Computed values

[GGA-PBEsol] α-cristobalite SiO2(101) slab bearing 4.9 single silanols (≡Si-OH) per square nanometer of surface, band of the O-H stretch of OH bonded to Si (the higher in wavenumber of 2 such; one mode per cell) at the reacting site after the step Zn-O-H* + HfCl4 → Zn-O-HfCl3* + HCl (earlier: ZnMe2 binds at O-H and loses Me as CH4, then H2O replaces the grafted group's Me with OH, releasing CH4), 1.6 nm² supercell (remark: not checked against measurements; the product may have lower forms; rough, from few k-points): sum of the two in-plane components of the infrared intensity per cell = 5.2 km/mol
[GGA-PBEsol] otherwise H-covered Si(110), band of the Si-H stretch of SiH bonded to three Si (4 modes per cell) beside the reacting site before the step GaCl3(g) → GaCl2* + Cl* (at two bonded surface atoms (bare Si and bare Si)), 1.3 nm² cell (remark: not checked against measurements): IIR per cell (E ⊥ surface) = 30 km/mol
[GGA-PBEsol] (0001) surface of β-Si3N4 bearing 6.0 NH2 and 6.0 NH per square nanometer, band of the wag of NH2 bonded to Hf (mixed with the torsion of NH2 bonded to Hf; one mode per cell) at the reacting site after the step N-HfCl2(NH2)* + NH3 → N-HfCl(NH2)2* + HCl (earlier: HfCl4 binds at N-H and loses Cl as HCl, then NH3 replaces the grafted group's Cl with NH2, releasing HCl), 1.5 nm² supercell (remark: not checked against measurements; the product may have lower forms; less sure, as it couples to atoms that were held): IIR per cell (E ⊥ surface) = 28 km/mol
[rev-vdW-DF2] OH-terminated α-Al2O3(0001) with 15.3 bridging OH nm⁻², band of the antisymmetric C-H stretch of CH3 bonded to Si (4 modes per cell) at the reacting site before the step O-H* + O-SiMe2(NMe2)* → (O)2SiMe2* + HNMe2 (earlier: SiMe2(NMe2)2 binds at O-H and loses NMe2 as HNMe2), 1.4 nm² supercell (remark: not checked against measurements): IIR per cell (E ⊥ surface) = 5.2 km/mol